Simulation summary

Compound, Symmetry, Method, Result
Ir1 Mn1 Sb6, C2/m, r2SCAN+rVV10, NN Ir–Sb separation 2.63 Å; NN Mn–Sb separation 2.67 Å
LaYGaSn, Amm2, r2SCAN, maximum spin moment within an atomic sphere 0.16 Bohr magnetons
Ba2 Ga4 Pt5, Fmmm, r2SCAN, imaginary part of the interband dielectric function at 0.5 eV 103; imaginary part of the interband dielectric function at 0.75 eV 70; imaginary part of the interband dielectric function at 1 eV 48; imaginary part of the interband dielectric function at 1.25 eV 27; imaginary part of the interband dielectric function at 1.5 eV 20; imaginary part of the interband dielectric function at 2 eV 11
CsYCdCl6, P312, r2SCAN+rVV10 shifted to the HSE06 gap, n_∞ 1.65; electronic contribution to the dielectric constant 2.72; n(589 nm) 1.67; static electronic birefringence 0.007; double refraction for 589 nm light 0.008; Abbe's number 40
Al2 P4 Sr3, C2/c, r2SCAN, stiffness matrix element C44 31.7 GPa; stiffness matrix element C55 29.4 GPa; stiffness matrix element C66 37.5 GPa; stiffness matrix element C15 -7.5 GPa; stiffness matrix element C25 0.1 GPa; stiffness matrix element C35 13.2 GPa
Al4 Si1 Sr2 Zn3, P4̄m2, r2SCAN, intraband plasma frequency 4.04 eV; square root of the mean-square Fermi velocity 6.62 ×10⁵ m/s; resistivity–mean free path product (ρλ) 21.7 ×10⁻¹⁶ Ω m²; smallest principal plasma frequency 2.97 eV; Drude plasma energy (maximum over directions) 4.49 eV; figure of merit ρλ along the optimal transport axis 18.5 ×10⁻¹⁶ Ω m²
Pt1 Ta6 V1, Pm3̄, r2SCAN, number of electrons in occupied 5d states per Ta atom 4.0; DOS-weighted average of E − E_F over occupied Ta 5d states -2.12 eV; number of electrons in occupied 3d states per V atom 3.8; DOS-weighted average of E − E_F over occupied V 3d states -1.35 eV; number of electrons in occupied 5d states per Pt atom 8.7; DOS-weighted average of E − E_F over occupied Pt 5d states -4.51 eV
BaAg2GeAs, I4mm, r2SCAN, unscreened Drude plasma energy 4.03 eV; minimum Drude plasma frequency over polarization directions 3.82 eV; lowest volume plasmon energy E_p 11.87 eV; solar energy absorption of an opaque layer 55 %; luminous transmittance T_lum for a 10 nm thin film 38 %; bandwidth of hyperbolic dispersion 0.01 eV
TaV2Mo, P4/mmm, r2SCAN, V_zz(Ta) -0.32 ×10²¹ V/m²; asymmetry parameter η of the Ta EFG tensor 0.00; absolute value of the nuclear quadrupole coupling constant of tantalum 24.2 MHz; highest NQR transition frequency for Ta 5.18 MHz; V_zz(V) 0.42 ×10²¹ V/m²; asymmetry parameter η of the V EFG tensor 0.00
Al2 Er1 Ni1, Cmcm, r2SCAN, maximum ρλ over the transport axes 25.8 ×10⁻¹⁶ Ω m²
C₆H₁₀O₅, P2₁, r2SCAN+rVV10, m_h at 19° to [001] 4.4 m₀; hole effective mass along [010] 11 m₀; m_h* (19° from a*) 17 m₀
Cu2 F6 Pd1, C2/c, r2SCAN+U, NN Cu–F separation 1.88 Å; NN Pd–F separation 1.97 Å
Bi3 F1 Sr5, I4/mcm, r2SCAN+rVV10, cell volume per atom 33.7 Å3/atom
Y4Pt3Zn, Pmm2, r2SCAN, reflectance at 450 nm 46 %; reflectance at 550 nm 42 %; reflectance at 633 nm 52 %; reflectance at 650 nm 56 %
Mg5(CO3)4(OH)2·4H2O, P21/c, r2SCAN+rVV10, average electron effective mass 0.64 m₀
Cl6 Ga2 Rb1 Sc1, R3, r2SCAN+rVV10, average electron effective mass 8.70 m₀